First-principles data

- ZrCdMg2 (P4/mmm): DFT (PBEsol) density 5.032 g/cc, average nearest-neighbor distance ⟨dNN⟩ 3.052 Å, unit cell dimension a 4.317 Å, lattice parameter c 4.467 Å, mean Zr-site bond distance (CN = 12) 3.088 Å
- Mo3Ir (P3m1, trigonal): DFT (PBEsol) density 13.19 g/cc, average nearest-neighbor distance ⟨dNN⟩ 2.731 Å, unit cell dimension a 2.746 Å, lattice parameter c 27.77 Å, mean Mo-site bond distance (CN = 12) 2.789 Å
- Sc2Se (P6_3mc, hexagonal): DFT (r2SCAN) density 4.104 g/cc, average nearest-neighbor distance ⟨dNN⟩ 2.695 Å, unit cell dimension a 3.638 Å, lattice parameter c 11.93 Å, mean Se-site bond distance (CN = 6) 2.696 Å
- Ir3Pt5 (P4/mmm): DFT (r2SCAN) density 21.55 g/cc, average nearest-neighbor distance ⟨dNN⟩ 2.741 Å, unit cell dimension a 2.770 Å, lattice parameter c 15.58 Å, mean Pt-site bond distance (CN = 12) 2.773 Å
- Sn4S2SeTe (R3m, rhombohedral): DFT (r2SCAN) density 5.617 g/cc, average nearest-neighbor distance ⟨dNN⟩ 2.877 Å, unit cell dimension a 4.233 Å, lattice parameter c 42.61 Å, mean Sn-site bond distance (CN = 6) 3.031 Å
- NbSn2 (I4/mmm, tetragonal): DFT (r2SCAN) density 8.812 g/cc, average nearest-neighbor distance ⟨dNN⟩ 2.983 Å, unit cell dimension a 3.657 Å, lattice parameter c 9.307 Å, shortest interatomic distance involving Sn 2.982 Å; vs experiment: NbSn2 (Fddd): density 8.08 g/cm³
- In7NAs6 (R3m): DFT (r2SCAN) density 5.661 g/cc, average nearest-neighbor distance ⟨dNN⟩ 2.538 Å, unit cell dimension a 4.218 Å, lattice parameter c 72.37 Å, mean As-site bond distance (CN = 4) 2.617 Å
- BaHfS4 (C2/c): hybrid DFT (HSE06) density 4.118 g/cc, average nearest-neighbor distance ⟨dNN⟩ 2.384 Å, unit cell dimension a 7.115 Å, unit-cell edge length b 17.68 Å, lattice parameter c 5.721 Å, interaxial angle β in the conventional cell 95.39 °
- SrCuAs (I4_1md, tetragonal): DFT (PBEsol) density 5.751 g/cc, average nearest-neighbor distance ⟨dNN⟩ 2.692 Å, unit cell dimension a 4.239 Å, lattice parameter c 14.53 Å, mean Sr-site bond distance (CN = 12) 3.228 Å
- Pb3Ni2O5 (Cmmm, orthorhombic): DFT (r2SCAN) density 9.328 g/cc, average nearest-neighbor distance ⟨dNN⟩ 2.076 Å, unit cell dimension a 3.849 Å, unit-cell edge length b 21.80 Å, lattice parameter c 3.475 Å, Pb-site bond distance averaged over the first neighbor shell 2.599 Å
- CoNiV2Sb4 (P-3m1, trigonal): DFT (r2SCAN) density 8.059 g/cc, average nearest-neighbor distance ⟨dNN⟩ 2.586 Å, unit cell dimension a 3.754 Å, lattice parameter c 11.93 Å, mean Sb-site bond distance (CN = 6) 2.634 Å
- Hf2Cu6C (Fm-3m, cubic): DFT (PBEsol) density 10.71 g/cc, average nearest-neighbor distance ⟨dNN⟩ 2.177 Å, unit cell dimension a 7.749 Å, Cu-site bond distance averaged over the first neighbor shell 2.016 Å